At the PBEsol level, a random distribution of Zr on the Rh sublattice of Rh (Fm3̄m) (N_defects/N_sites = 2.9/100) shows a shortest Zr–Zr distance of 2.94 Å, a shortest Zr–Rh distance of 2.60 Å and a shortest Rh–Rh distance of 2.59 Å.